First-principles data

| Crystal | Space group | System | Method | Result |
|---|---|---|---|---|
| lithium cyanate (LiOCN) | R3m, no. 160 | compare: mixture | PBEsol against the same mixture | energy in PBEsol above the mixture of its competing phases 126 meV per atom |
| Mg2Cu2SbP | Pmc21 | - | r2SCAN | density 5.30 g/cm³; energy above competing phases 81 meV/atom; cohesive energy 3.20 eV/atom; states at Fermi level 0.05 per eV per atom |
| KZnSb₅O₁₂ | C2/m, no. 12 | - | r2SCAN | calculated least direct gap 2.96 eV |
| matlockite-type lead fluorobromide | - | - | HSEsol | magnetic moment 0.00 μB/atom |